Computed values

Within r2SCAN+rVV10, a surface Mo atom (bonded to 10 Mo, and to N of the adsorbate; 0.1 Å above the adsorbate-free surface's top heavy atom; one of 3 alike) beside adsorbed atomic N on pristine Mo(110) (coverage 0.89 per nm²) is found to have a smallest bond length d(Mo–Mo) of 2.70 angstrom, a Mo-Mo bond length (max) of 3.16 angstrom and a d(Mo–N_ads) of 1.95 angstrom. a freestanding Hf0.5Zr0.5O2 membrane with (101) faces and 8 cation layers, derived from the tetragonal P42/nmc polymorph (indexed on a 3.6 × 3.6 × 5.2 Å cell, Hf and Zr in alternate planes, in-plane lattice relaxed, with areas as cut, bare) was studied in r2SCAN+rVV10 (remark: not checked against measurements), where its average bond length d_avg of O coordinated to 3 metal atoms at the surface with lower E_vac equals 2.20 angstrom, its Bader charge averaged over O sites bound to 3 cations on the face of lower vacuum level equals -1.34 e, its average bond length d_avg of O coordinated to 4 metal atoms at the surface with lower E_vac equals 2.19 angstrom and its Bader charge averaged over O sites bound to 4 cations on the face of lower vacuum level equals -1.34 e. Within r2SCAN+rVV10, the etch step (*O)Si(CH3)3 + HCl(g) + H2O(g) → (*O)SiCl(CH3)2 + CH4(g) + H2O(g) (HCl replacing CH3, with H2O as the proton's relay) on α-cristobalite SiO2(101) with 2.4 OSiMe3 and 2.4 OH per nm² (1.63 nm² cell) is found to have a zero-point energy contribution to the activation energy from the adsorbed state of -0.07 eV, a ΔZPE‡ (separated reactants → TS) of 0.11 eV, a zero-point energy correction to the co-adsorption energy of the reactant pair before reaction of 0.18 eV and a zero-point vibrational energy correction to the overall reaction energy, separated reactants to separated products of 0.07 eV. Within PBEsol, wz-GaN with a cation-site Sc concentration of 50% (stress-free, one quasi-random Ga24Sc24N48 cell) (remark: the same calculation in r2SCAN+rVV10 missed its lab check) is found to have an electronic dielectric constant in the basal plane of 6.39 and an extraordinary component of the high-frequency dielectric tensor, E ∥ c of 6.72. A P atom (bonded to 3 H, and to Hf of the surface) of intact adsorbed PH3 on pristine (-111) facet of m-HfO2 (coverage 0.76 per nm²) was studied in r2SCAN on r2SCAN+rVV10 geometries, where its initial-state Bader charge of P (no core hole) equals 1.44 e, its Bader charge on core-ionised P, counting the hole's positive charge equals 0.31 e and its number of electrons gained by the adsorbate on core-hole formation from Bader analysis, which overestimates the charge transfer equals 0.20. [Si(OH)3(SiH2BH3)]⁻ + CH3C(O)OOH → [Si(OH)3(OSiH2BH3)]⁻ + CH3COOH (in water) (undissociated molecules at 1 mol/L in pure water, no explicit solvent) was studied in PBE0-D3(BJ)/SMD//B3LYP-D4 (remark: checked against only a few measurements), where its Gibbs free energy change for the reaction at 25 °C equals -522.7 kJ mol⁻¹. the gas-phase abstraction SiH(N(CH3)2)3 + H → Si(N(CH3)2)3 + H2 was studied in PBE0-D3(BJ)//ωB97X-D3(BJ) (remark: the same calculation in ωB97M-V missed its lab check on activation energies; part of the path wasn't followed, so the barrier may be higher), where its enthalpy of the doublet transition state relative to the separated reactants at 298 K equals -6.5 kJ mol⁻¹. Within r2SCAN on HSE06 geometries, the (H(i) + Mg(Al)) complex in sapphire (Al2O3) (charge +2, spin 1, about C1 symmetry, nucleus: O with 3 Al at 1.88 to 2.00 Å, 2.72 Å from the atom with the most spin) is found to have a ¹⁷O quadrupole coupling constant of -10.7 MHz and a net unpaired spin inside the atomic Voronoi polyhedron of 0.691 electrons.